Simulation summary

| Compound | Space group | Case | Theory | Remark | Energy of substitution [eV] |
|---|---|---|---|---|---|
| AgSO4 | P-1 | Br at the S position (Br_S), sublattice concentration 1/6 | r2SCAN | - | 7.80 |
| Al3GaB2P6 | C2 | Si at the P position (Si_P) (next to 2 Al and 2 B), sublattice concentration 1/18 | PBEsol | - | 1.59 |
| BaC2 | C2/c | Sr at the Ba position (Sr_Ba), sublattice concentration 1/8 | optB88-vdW | doubtful: it includes the strain energy of another functional's geometry | -0.12 |
| Ti3IrO | I4/mcm | In substituting for Ir, 1 in 8 | BLYP | doubtful: it includes the strain energy of another functional's geometry | 2.36 |
| L12 Co3Ta | Pm-3m | Bi at the Ta position (Bi_Ta), sublattice concentration 1/8 | PBEsol | - | 3.01 |
| ZnCd5Se6 | P1 | In at the Cd position (In_Cd) (site 1 of 5), sublattice concentration 1/10 | HSE06 | doubtful: it includes the strain energy of another functional's geometry | 1.13 |
| SnV3O8 | P2 | Ta at the vanadium position (Ta_V) (site 2 of 3), sublattice concentration 1/6 | r2SCAN | - | -1.82 |
| 2H-CuAlO2 | P63/mmc | Tl substituting for Al, 1 in 18 | PET-OMat-S (machine-learned potential) | - | 7.90 |